Computed values

formula	symmetry	case	functional	E_surf [J/m2]
(110) MnCoB₄ surface	Pmm2	thickness t = 9.4 Å	PET-OMat-S (machine-learned potential)	2.1